{"compound": "ZnSe", "space_group": "P3m1", "system": "+3% biaxial strain in the (0001) plane, other dimensions held", "method": "DFT-r2SCAN", "lowest optical phonon at the zone centre (negative if imaginary) [cm⁻¹]": 26.60, "mean electronic relative permittivity": 6.440, "long-wavelength refractive index (mean over directions)": 2.538, "lab value": "unstrained ZnSe (F-43m): refractive index = 2.4 (mean value); unstrained ZnSe (zincblende, F-43m): electronic permittivity = 6.2 (300 K)"}
{"compound": "SrNiCuZn", "space_group": "R3m", "method": "MACE-MPA-0 (machine-learned potential)", "volume [Å³/atom]": 20.8}
{"compound": "VPd2Ni", "space_group": "P4/mmm", "method": "PBEsol+DMFT", "largest lasting moment of a d shell in the paramagnet [μB]": 0.643, "largest instantaneous moment of a d shell [μB]": 2.067, "mass enhancement of the quasiparticles": 1.933}
{"compound": "NbRhNi", "space_group": "I4mm", "method": "OFR2", "formation energy [eV/atom]": -0.33}
{"compound": "HgIn4Sb4S", "space_group": "R3m", "system": "+2% uniaxial strain along [1-100]", "method": "DFT-r2SCAN", "energy relative to the unstrained cell [meV/atom]": 1.856, "uniaxial stress, positive in tension [GPa]": 0.899}
{"compound": "LaAg3Zn2", "space_group": "P6/mmm", "system": "on the lattice of LaPt3Zn2", "method": "DFT-r2SCAN", "resistivity times mean free path, ρλ (along c) [10⁻¹⁶ Ω m²]": 7.638}
{"compound": "CuAgGa2S2Se2", "space_group": "P1", "method": "HLE17", "hole mass (harmonic mean over directions) [m_e]": 0.522}
{"compound": "ordered Hg0.6Zn0.4S", "space_group": "Imm2", "method": "DFT-HSE06", "calculated band gap [eV]": 1.26}
{"compound": "YCuInAl4", "space_group": "P4/mmm", "method": "DFT-PBEsol", "bulk modulus [GPa]": 81}
{"compound": "Hf2Rh", "space_group": "P-3m1", "method": "SevenNet-l3i5 (machine-learned potential)", "bulk modulus [GPa]": 106}
{"compound": "B4AlPSb4", "space_group": "R3m", "method": "DFT-r2SCAN", "lowest optical phonon at the zone centre (negative if imaginary) [cm⁻¹]": 44.66}
{"compound": "LiPbAs", "space_group": "P4/nmm", "method": "DFT-PBEsol", "density [g/cm³]": 7.466, "mean distance to the nearest neighbour [Å]": 2.753, "lattice constant a [Å]": 4.411, "lattice constant c [Å]": 6.608, "mean distance from the As site to its 9 nearest neighbours [Å]": 2.932}